DFT results

adsorbate-free NiAl(110), etch step HBr(g) → Br (on 1 Al and 2 Ni) + H (on 1 Al and 1 Ni) (HBr breaking its H-Br bond), 0.92 nm² cell by r2SCAN+rVV10 => Bader charge of the reacting Ni atom at the transition state -1.78 e, Bader charge of the reacting Al atom at the transition state 1.62 e, Bader charge of the reacting Br atom at the transition state -0.31 e, Bader charge of the reacting H atom at the transition state 0.10 e